otherwise bare amorphous HfO2 slab carrying 0.8 adsorbed HBr per nm², reaction HBr(g) → HBr(surface, split or whole), periodic surface cell, 1.20 nm² in area / r2SCAN+rVV10 (remark: not checked against measurements; one patch of a glass that a learned potential made) / ΔEr averaged over coverage from 0 to this value: -2.78 eV